Calculated properties

Q: What does rev-vdW-DF2 give for CHCCH$_{2}$O(ads) on Co(0001)?
A: The d(C_ads–Co_surf), shortest is 1.98 Å, the d(O_ads–Co_surf), shortest is 1.99 Å, the C–H bond distance in the adsorbate is 1.10 Å, the max. C-C bond length (adsorbate) is 1.51 Å and the C–O bond distance in the adsorbate is 1.46 Å.